Computed values

Calculations on Ga(OH)$_{3}$ in R$\bar{3}$ with r2SCAN meta-GGA yield an electron effective mass m* of 0.39 m₀. With r2SCAN meta-GGA, we obtain for La$_{2}$Ta$_{2}$O$_{7}$F$_{2}$ in C2/m an electron effective mass m* of 2.90 m₀. With r2SCAN meta-GGA, we obtain for NaZrO(PO$_{4}$) in C2/c an electron effective mass m* of 1.90 m₀. With r2SCAN+rVV10, we obtain for KCdCl$_{2}$F in P2$_{1}$/m an electron effective mass m* of 0.49 m₀. Calculations on PbBe$_{2}$(PO$_{4}$)$_{2}$ in P2$_{1}$/c with r2SCAN meta-GGA yield an electron effective mass m* of 2.90 m₀. With r2SCAN+rVV10, we obtain for RbUS$_{4}$ in C2/c an electron effective mass m* of 13.00 m₀. With r2SCAN+rVV10, we obtain for C$_{10}$H$_{12}$BN$_{3}$O$_{2}$ in Pc an electron effective mass m* of 3.80 m₀. Calculations on Fe$_{2}$Ge$_{3}$O$_{8}$ in C2/m with r2SCAN+U yield an electron effective mass m* of 0.35 m₀. Calculations on RbGdSeS in R3m with r2SCAN+rVV10 yield an electron effective mass m* of 0.64 m₀. Calculations on La$_{3}$YV$_{4}$O$_{16}$ in C222 with r2SCAN meta-GGA yield an electron effective mass m* of 1.30 m₀. Calculations on potassium metastannate in Pnma with r2SCAN meta-GGA yield an electron effective mass m* of 0.45 m₀. Calculations on PbHgTc$_{2}$O$_{8}$ in R$\bar{3}$m with r2SCAN meta-GGA yield an electron effective mass m* of 1.30 m₀. With r2SCAN+rVV10, we obtain for CaTmInCl6 in P-31c an electron effective mass m* of 1.40 m₀. Calculations on Li2HgCdF6 in Cm with r2SCAN meta-GGA yield an electron effective mass m* of 0.51 m₀. Calculations on triclinic Br8H2TlU in P-1, triclinic with r2SCAN+rVV10 yield an electron effective mass m* of 10.00 m₀. Calculations on Rb$_{2}$LiPdF$_{6}$ in I4/mmm with r2SCAN meta-GGA yield an electron effective mass m* of 36.00 m₀.